SnZr3O8 (P-1) was studied in DFT-r2SCAN, where its shear modulus of elasticity equals 81 GPa and its modulus of elasticity equals 214 GPa.
Within DFT-r2SCAN, the PaLaBa2O6(100) surface (Fm-3m) (remark: perhaps lowered by a distortion) is found to have a specific surface energy of 0.76 J m⁻².
Ac(CN2)Cl (P21/m) was studied in DFT-HSE06, where its calculated bandgap energy equals 5.05 eV.
Within DFT-r2SCAN, IrMgGe (Pnma) is found to have a ρ of 9.80 g/cc, an E_hull (compound itself excluded from the hull) of -45 meV/atom, an atomisation energy per atom of 4.77 eV atom⁻¹ and a total density of states (TDOS) at EF of 0.36 per eV per atom.
Within r2SCAN+rVV10, a neutral Se vacancy in Ag2CdSnSeS3 (Cm) (Se-rich) is found to have a formation enthalpy of 1.63 eV.
GaLa3Se6 (Cmc2_1) was studied in HSEsol, where its cell volume per atom equals 28.6 Å³ per atom.
Within r2SCAN+D4, Bi2LuO4Cl (P4/mmm) is found to have a K0 of 83 GPa.
Within DFT-PBEsol, a neutral vacant N site (Va_{N}) in antiperovskite GaCr3N is found to have a change in total supercell magnetisation on introducing a vacancy of 0.00 μ_B.
Within r2SCAN+rVV10, In27AsP26 (F-43m) is found to have a shear modulus of elasticity of 34 GPa and a modulus of elasticity of 87 GPa.
Within r2SCAN+rVV10, Ag2MgSnTe4 (I-4) is found to have an E_form of -0.35 eV atom⁻¹.
Within DFT-r2SCAN, Nb3ZrC4 (R-3m) is found to have a shear modulus of elasticity of 205 GPa and a modulus of elasticity of 498 GPa.
the KBiC2O6(11-1) surface (C2/c) was studied in DFT-r2SCAN, where its specific surface energy equals 0.29 J m⁻².
Within r2SCAN+rVV10, ordered In0.25Al0.75Sb (P-43m) is found to have a net magnetization of 0.00 μB per atom.
the CdSiN2(102) surface (I-42d) was studied in r2SCAN+rVV10, where its specific surface energy equals 2.28 J m⁻².
Within DFT-HSE06, PbCa3Se4 (R-3m) is found to have a calculated bandgap energy of 2.53 eV.
Within DFT-PBEsol, hexagonal Pd2Ge (P-62m) is found to have a shear modulus of elasticity of 44 GPa and a modulus of elasticity of 121 GPa.
magnesium zirconium trioxide (MgZrO3) (R-3) was studied in G0W0 with spin-orbit coupling, where its calculated bandgap energy equals 7.03 eV.
Nb3LaO9 (P2_1/m) (spin-restricted) was studied in DFT-r2SCAN, where its calculated bandgap energy equals 2.39 eV. Experiment gives Nb3LaO9 (perovskite) a band gap of 3.22 eV.
NbTi2Si (P4_2/n) was studied in DFT-r2SCAN, where its net magnetization equals 0.00 μB per atom.
Within r2SCAN+rVV10, a neutral Se vacancy in In2BiSe (P-3m1) is found to have a change in total supercell magnetisation on introducing a vacancy of 0.00 μ_B.
Within DFT-r2SCAN, D023 TlPd3 is found to have a shear modulus of elasticity of 46 GPa and a modulus of elasticity of 126 GPa.
Within a hydrogen-like model (on r2SCAN's band mass), a Cl substitutional on Se (Cl_{Se}) in Zn3Se2S (Cc) (remark: a hydrogen-like estimate) is found to have an EC − ED (HSE06) of 0.03 eV and a deepest defect transition level measured from the nearer of the VBM and CBM (HSE06) of 0.03 eV.
Within r2SCAN+rVV10, In3Rh4Mn (P4/mmm) is found to have a net magnetization of 0.59 μB per atom.
Within DFT-r2SCAN, the CdAg2GeS4(100) surface (Pna2_1) is found to have a specific surface energy of 0.28 J m⁻².
Within r2SCAN+rVV10, In2Li2SiSe6 (Cc) is found to have a ρ of 4.47 g/cc, an E_hull (compound itself excluded from the hull) of -10 meV/atom and an atomisation energy per atom of 3.58 eV atom⁻¹. In experiments on it, the density is 4.489 g/cm³ (monoclinic, from X-ray cell).
the Nb4Ca5O15(10-10) surface (P-3m1) was studied in r2SCAN+rVV10 (remark: perhaps lowered by a distortion), where its specific surface energy equals 1.01 J m⁻².
Fe6AlGe (R-3m) was studied in DFT-r2SCAN, where its ρ equals 7.51 g/cc, its E_hull (compound itself excluded from the hull) equals 50 meV/atom, its atomisation energy per atom equals 4.51 eV atom⁻¹ and its total density of states (TDOS) at EF equals 0.92 per eV per atom.
the face-centered cubic palladium(211) surface was studied in r2SCAN+rVV10, where its E_vac − EF equals 5.07 eV. In experiments on Pd (fcc, Fm-3m), the work function is 4.97 eV (photoelectric).
Within DFT-r2SCAN, Mn3Co4Al (Im-3m) is found to have a cell volume per atom of 11.4 Å³ per atom.
Al4Pd2Mn (R-3m) was studied in DFT-r2SCAN, where its shear modulus of elasticity equals 67 GPa and its modulus of elasticity equals 172 GPa.
Tl7AuTi8W8O40F8 (Cm) (no spin) was studied in r2SCANh, where its E_form equals -2.52 eV atom⁻¹.
Within DFT-r2SCAN, TaCa7Si4O17F (Pc) is found to have a ρ of 3.66 g/cc, an E_hull (compound itself excluded from the hull) of -11 meV/atom and an atomisation energy per atom of 6.38 eV atom⁻¹.